First-principles data

K2NaI2Br (Immm, No. 71)
functional: rev-vdW-DF2
remark: doubtful: it includes the strain energy of another functional's geometry
energy of mixing from K2NaI3 and K2NaBr3 in the Immm structure: 7.706 meV/atom